First-principles data

wurtzite GaN in P6$_3$mc, #186, substitutional Fe on the Ga site next to interstitial Be (Fe$_{Ga}$–Be$_{i}$), charge +1, spin 2, about Cs symmetry, nucleus: N with 1 Be at 1.65 Å, 3 Ga at 1.98 to 2.03 Å and 1 Fe at 2.19 Å, 2.19 Å from the atom with the most spin, mean of 2 alike | r2SCAN on HSE06 geometries (remark: in a test radical the isotropic part was over 25% off the all-electron value) | isotropic ¹⁴N hyperfine coupling a 5.08 MHz | axial ¹⁴N hyperfine coupling b (A∥ = a + 2b) 0.85 MHz